First-principles data

Within r²SCAN ΔSCF on r²SCAN+rVV10 geometries, a surface W atom (bonded to H and 10 W; level with the adsorbate-free surface's top heavy atom; one of 2 alike) beside reacted HI (split into I (on W) and H (on W)) on uncovered (110) face of tungsten (areal coverage of 0.88 per square nanometer) (remark: its lab check passed, but had no case like this; other products may be lower) is found to have a W 4f7/2 core-level binding energy relative to E_F (calibrated against one experimental peak) of 31.20 eV, a tungsten 4f7/2 core-electron binding energy shift (ΔCEBE) from the same level in the substrate of -0.19 eV, an initial-state contribution to the substrate-referenced tungsten 4f7/2 binding-energy shift of -0.05 eV and a relaxation contribution to the W 4f7/2 chemical shift with respect to the substrate peak of -0.14 eV.